Compound; System; Functional; Remark; Result
wet-chemical oxidation of the Si-Si bond in the silicon model cluster Si(OH)3-Si(OH)3 by aqueous HO2⁻; 1 M etchant, +3 explicit H2O, multi-step oxidation; r2SCAN-D4/SMD//B3LYP-D4; this method missed its lab check; "Gibbs energy of the reactant complex relative to the separated reactants (25 °C) -24.6 kJ/mol; Gibbs energy of the first transition state relative to the separated reactants (Si-O forms and H transfer, 25 °C) -1.3 kJ/mol; Gibbs energy of the intermediate relative to the separated reactants (with the bond whole, 25 °C) -14.7 kJ/mol; Gibbs energy of the second transition state relative to the separated reactants (Si-O forms, Si-Si breaks, O-O breaks and 2 H transfers, 25 °C) -22.2 kJ/mol; Gibbs energy of the product complex relative to the separated reactants (25 °C) -620.3 kJ/mol"
gas-phase formation of TaCl2I3 and HCl from TaCl3I2 and HI by protonolysis; -; transition-state theory with Eckart tunneling on ωB97M-V//ωB97X-D3(BJ); this method missed its lab check on rates; "log10 of the reaction probability per collision (100 °C, high-pressure limit) -9.7; log10 of the reaction probability per collision (200 °C, high-pressure limit) -8.6; log10 of the reaction probability per collision (300 °C, high-pressure limit) -7.8; log10 of the reaction probability per collision (400 °C, high-pressure limit) -7.3"